[r2SCAN molecular dynamics] boron nitride (BN) (No. 216), nitrogen recoil atom, bonded to 4 B, 184-atom cell at 0 K, kicked about 3° off [-1-1-1], 3° from pointing at a bonded neighbour, on a line that passes 0.1 Å from the B atom 1.6 Å ahead (remark: not checked against measurements; from the kinematics of one head-on collision with a free atom): E_min of Xe ions to transfer Ed (any surviving defect) = 267 eV, minimum incident electron energy to transfer the threshold displacement energy (any surviving defect) = 421 keV